Calculations on orthorhombic HfSnS4 [Imma] ((010) biaxial strain, ε = -2.25%) with MACE-MPA-0 (machine-learned potential) yield a mean atomic volume of 23.2 A^3/atom.
With PBE, we obtain for SiGeO4 [Cmmm] a low-frequency dielectric constant of 13.4.
Calculations on rhombohedral RbLuSbI [R3m] (pressure: 4 GPa) with revPBE yield a mean atomic volume of 35.4 A^3/atom.
With PBE, we obtain for orthorhombic ordered GaAs0.25Sb0.75 [Fmm2] (Amm2 configuration, 50% heteroatomic pairs) an energy relative to the ordered Pmm2 structure of -2.505 meV per atom.
Calculations on gamma-TiH [P42/mmc] (pressure: 2.5 GPa) with PBEsol yield a calculated energy band gap of 0.00 eV.
Calculations on cubic BaO2 [Fm-3m] with PBEsol yield a formation energy per atom of -1.08 eV per atom. In the lab, BaO2 (tetragonal, I4/mmm) shows a formation enthalpy of -644 kJ/mol.
With PBEsol, we obtain for trigonal GaAl2Sb3 [P3m1] (pressure: 1 GPa) (remark: without LO-TO splitting) an ω_max(Γ) of 329 cm-1.
Calculations on tetragonal Ta2W2CN3 [P4/mmm] (pressure: 8 GPa) with LDA yield a calculated energy band gap of 0.00 eV.